DFT results

| Crystal | Symmetry | System | Theory | Remark | Result |
|---|---|---|---|---|---|
| CuInSTe | Cc | P substituting for Te, 1 in 8 | PBEsol+D3 | doubtful: it includes the strain energy of another functional's geometry | substitution energy 0.5 eV |
| double perovskite Ca2CoTeO6 | - | neutral oxygen vacancy defect (Vac(O)) (site 3 of 3), supercell of 40 atoms | HSE12s | - | theoretical largest eigenvalue gap in the neighborhood of the Fermi level 3.236 eV; theoretical HOMO-LUMO gap 3.236 eV; net spin magnetic moment per cell 12 μ_B; maximum local spin moment 2.756 μ_B |
| ordered Y4CSe0.5S1.5 | C2/m, #12 | - | PET-OMAD-S (machine-learned potential) | - | shear sound speed (polycrystalline) 3.013 km/s; θD from the mean sound velocity 352.7 K |
| Pb4SnSeTe4 | R-3m, #166 | - | optB88-vdW | doubtful | hole effective mass mh* harmonically averaged over directions 0.112 m0 |
| Y3Au2Ge4 (001) | C2/m, #12 | 16.0 Å thick layer | r²SCAN-L | doubtful: it includes the strain energy of another functional's geometry | surface energy per unit area 0.9 J/m2 |
| Zr3NbC2N2 | P-6m2, #187 | - | PBEsol | - | enthalpy of formation -1.3 eV/atom |
| TiRhCo2 | P4/mmm, #123 | gold incorporated on the rhodium sublattice (Au(Rh)), 1 out of 8 | r²SCAN+rVV10 | - | D(E) averaged from about 0.4 eV below to about 0.4 eV above EF 1.052 states/eV per atom |
| Sr3VN3 | Cmcm, #63 | neutral strontium vacancy defect (Va(Sr)) (site 2 of 2), 28-atom supercell, elemental reference states | MACE-MPA-0 (machine-learned potential) | - | ΔEf 1.8 eV |